We ran PBE+D3(BJ) on ZnSnO2 (P4/nmm) (at the lattice parameters of CdSnO2) and found that its calculated minimum direct band gap is 1.913 eV.
We ran PET-OMat-S (machine-learned potential) on ordered In0.375Ga0.5Al0.125P (Pm) and found that its E_form is -0.36 eV atom⁻¹.
We ran RPBE on ordered Cd0.5Zn0.5S0.75Se0.25 (P3m1) (remark: without LO-TO splitting) and found that its ω_max(Γ) is 311 cm^-1.
We ran DFT-PBEsol on ilmenite-type LN (R-3) (pressure: 12 GPa) and found that its lowest zone-center optical phonon frequency (negative if imaginary) is 178.8 cm^-1.
When Li4CTe6O (P-62m) is calculated with PBE+D3 (remark: doubtful), the N(E) within ~0.4 eV of EF is 0.400 states/eV per atom.
We ran DFT (r2SCAN) on a sheet of SnSeTe and found that its N(E) within ~0.2 eV of EF is 0.580 states/eV per atom.
When GaAlAsSb (Pmm2) (-3% biaxial strain in the (001) plane) is calculated with DFT (LDA), the lowest zone-center optical phonon frequency (negative if imaginary) is 60.46 cm^-1.
When a nanosheet of molybdenum ditelluride (MoTe2) is calculated with HSE06@PBE, the E_vac − E_VBM is 4.94 eV.
We ran DFT (LDA) on PbSnS2 (R-3m) (+1% biaxial strain parallel to (11-20)) and found that its strain energy is 1.781 meV per atom and its half-trace of the in-plane stress tensor (compression negative) is 1.185 GPa.
When hafnium germanate (HfGeO4) (P-421m) is calculated with DFT (r2SCAN) (remark: doubtful: it includes the strain energy of another functional's geometry), the E_form is -2.79 eV atom⁻¹.
We ran CHGNet 0.3.0 (machine-learned potential) on ordered Sc0.5Al0.5N (C2/m) (+0.8% biaxial strain parallel to (010)) and found that its strain energy is 1.486 meV per atom and its half-trace of the in-plane stress tensor (compression negative) is 2.889 GPa.
We ran DFT-PBE on LiY3Pd2Mg2 (R-3m) and found that its N(E) within ~0.2 eV of EF is 0.842 states/eV per atom.
When AlB2-type lutetium diboride is calculated with PBE+rVV10L (remark: without LO-TO splitting), the ω_max(Γ) is 681 cm^-1.
We ran PBE0 on Pb2ZrTiO6 (Amm2) and found that its calculated minimum direct band gap is 4.351 eV.
When WNb2 (P-3m1) (+0.5% biaxial strain parallel to (0001)) is calculated with DFT-PBEsol, the atomic volume is 16.8 Å³/atom.
When Ge4S3Te (R-3m) is calculated with PET-OMAD-S (machine-learned potential), the E_form is -0.21 eV atom⁻¹.